DFT (r2SCAN) gives triclinic Ga1 N4 O2 P1 Si2 [No. 1] a volume of 12.2 Å³ per atom. DFT (r2SCAN) gives orthorhombic As1 Gd2 O2 [No. 64] a largest atomic moment of 6.84 μB, a magnetisation of 0.00 T and a lead of parallel spins over the best other order of -6 meV per magnetic atom. hybrid DFT (HSE06) predicts that AgBiS2 [C2/c] has a theoretical band gap of 0.71 eV. In the lab, AgBiS2 (phase not stated) shows a band gap of 0.9 eV (reflectivity). DFT (r2SCAN) gives CaY3O2N2 [P4/mmm] a shear modulus of 113 GPa and a Young's modulus of 273 GPa.